First-principles data

HSE06 on r2SCAN geometries predicts that an In atom (neighbours O at 2.05, 2.08, 2.11, 2.24 and 2.26 Å; nearest metal In at 2.99 Å; 4.43 Å from the defect) at an O vacancy holding one H (charge 0; as H on metal; the missing O was bonded to 2 In and 2 Zn; nearest metals In at 1.8 Å, In at 2.2 Å, Zn at 2.3 Å, Zn at 2.5 Å and Ga at 4.0 Å) in a-InGaZnO4 at a low density of 5.24 g/cm³ (remark: not checked against measurements; a learned potential made the glass; this method's Ga and In couplings were 30 to 70% too small in two measured radicals; the isotropic part lacks core polarization; this form is never the stable one in HSE06) has an isotropic ¹¹⁵In hyperfine coupling of 55.4 MHz, a principal ¹¹⁵In hyperfine value (smallest in size) of 53.0 MHz, a principal ¹¹⁵In hyperfine value (middle in size) of 53.4 MHz and a principal ¹¹⁵In hyperfine value (largest in size) of 59.7 MHz.